Computed values

InAl4AsPSb3 in #1, P1 ordering, 60% unlike pairs by HSE06 hybrid DFT -> ΔH_f -0.4 eV/atom
TaSn2Pt2Te10 in #12 by r2SCAN+D3(BJ) -> ΔH_f -0.3 eV/atom
Rb2GeCl4 in #12 by r2SCAN meta-GGA -> ΔH_f -1.6 eV/atom
Ru3PtNi2 in P3m1 by SevenNet-l3i5 (machine-learned potential) -> ΔH_f 0.1 eV/atom
Li2CdSiTe4 in #1 by SevenNet-0 (machine-learned potential) -> ΔH_f -0.5 eV/atom
ScO2 in #136 by r2SCAN+rVV10 -> ΔH_f -2.7 eV/atom
SbAlPAs in #109 by PET-MAD-S 1.6 (machine-learned potential) -> ΔH_f 0.0 eV/atom
Ti2TaCu in I4/mmm by r2SCAN meta-GGA (remark: doubtful: it includes the strain energy of another functional's geometry) -> ΔH_f 0.0 eV/atom